Calculated properties

Calculations on Co4Ag2AlSn (space group P4/mmm) (2 + 2 superlattice) with PBEsol+DMFT yield a calculated bandgap of 0.0 eV.

With BLYP, we obtain for tetragonal Co2Si2Zr (space group I4/mmm) a density of states within about 0.4 eV of the Fermi energy of 0.584 states/eV per atom.